Q: What does r²SCAN+rVV10 give for monoclinic Cr2Se4Tc [C2/m, monoclinic] (remark: the magnetic order is undecided)?
A: The site magnetic moment (max.) is 3.00 μB, the net magnetization is 0.44 T, the unsigned degree of spin polarisation at EF is 79 % and the energy by which FM order is favored over the best competing order is 1 meV per magnetic atom.

Task: estimate the r²SCAN+rVV10 result for triclinic Ag16In15OsSe8Te24 [P1, triclinic].
Answer: ρ 6.03 g/cm^3, energy above the lowest-energy combination of other phases 50 meV atom⁻¹ and E_coh per atom 3.13 eV/atom

Q: What does r2SCAN give for orthorhombic In3O7Ta [C2221, orthorhombic] (NM calculation)?
A: The E_form is -2.17 eV/atom.

Q: What does DD-r²SCANH with spin-orbit coupling give for rhombohedral Cd4Se5Zn [R3m, rhombohedral]?
A: The calculated energy gap is 1.75 eV.